Simulation summary

We ran DFT (r2SCAN) on interstitial H in Co2Pd in I4/mmm and found that its binding energy (BE) of one additional H atom is -0.24 eV, its volume change on inserting one H atom is 2.3 Å3, its total magnetic moment of the cell with one extra H atom relative to the pristine cell is -0.35 μ_B and its net magnetic moment reduction caused by one added H atom is 0.35 μ_B.
We ran r²SCAN+rVV10 on Ag2Pt3HfSe6 in P-3m1 and found that its computed energy gap is 0.0 eV.
We ran DFT (r2SCAN) on the (110) surface of NaBa4B3N6 in Im-3m (remark: may be polar) and found that its surface energy is 1.0 J m-2.
When S on As's site in GaAlSbAs in R3m is calculated with a hydrogen-like model (on r²SCAN+rVV10's band mass) (remark: a hydrogen-like estimate), the deepest defect transition level measured from the nearer of the VBM and CBM (HSE06) is 0.01 eV and the HSE06 depth of the S donor level below the CBM is 0.01 eV.